| Crystal | Space group | Functional | Conduction-band effective mass [m_0] |
|---|---|---|---|
| BaSr2Lu2O6 | #139 | r2SCAN | 1.12 |
| MgZn4S3Se2 | #160 | HSE06 | 0.18 |